First-principles data

thallium(I) orthovanadate (Tl$_3$VO$_4$) (Imm2), species: O2 | r2SCAN meta-GGA | energy given off on taking up O2 1.36 eV per molecule | mass that the first step takes up as O2 2.2 %
Ba$_2$Be$_4$Al$_2$O$_9$ (P3) | r2SCAN meta-GGA | formation energy -3.03 eV per atom
K$_3$TaSe$_4$ (P$\bar{4}$3m) | DFT (PBE) | net magnetic moment 0.00 μB per atom
SrLaTiO$_4$ (Fmm2) | r2SCAN+U | theoretical least direct gap 0.55 eV
CaAlF5 (C2221) | DFT (PBE) | density 2.64 g/cm³ | energy above competing phases 64 meV/atom | cohesive energy 5.24 eV/atom
Li$_7$In$_3$O$_8$ (P$\bar{3}$m1) | r2SCAN meta-GGA | theoretical band gap 3.11 eV
plumbous iodide (PbI$_2$) (Cmce) | DFT (PBE) | theoretical least direct gap 2.59 eV [experiment: PbI2 (P-3m1): band gap 2.3 eV]
Ni$_3$Bi (P6$_3$/mmc) | r2SCAN meta-GGA | largest atomic moment 0.45 μB | magnetisation 0.27 T | size of the spin polarisation at Fermi level 46 % | lead of parallel spins over the best other order 5 meV per magnetic atom
FeZrO$_3$F$_2$ (C2/c), double counting: following, kelvin: 600 | PBEsol+DMFT at 600 K, paramagnetic | gap of the paramagnet by DMFT 1.8 eV | paramagnet's largest lasting local moment along one axis by DMFT 3.8 μB | largest instantaneous local moment along one axis by DMFT 3.95 μB
Fe2SeI4 (C2) | DFT (PBE) | density 3.73 g/cm³ | energy above competing phases 39 meV/atom | cohesive energy 2.70 eV/atom
CsCrSnBi$_2$ (Pm) | r2SCAN meta-GGA | theoretical band gap 0.00 eV
Dy3AgC (Pm-3m) | r2SCAN+rVV10 (remark: 4f moments left out) | largest atomic moment 0.08 μB | magnetisation 0.06 T | size of the spin polarisation at Fermi level 49 % | lead of parallel spins over the best other order 14.1 meV per magnetic atom